First-principles data

r²SCAN+rVV10 predicts that BaCaAsCl (No. 160) has a hole mass (in the ab plane) of 2.4 m_e and a hole mass (along c) of 4.5 m_e.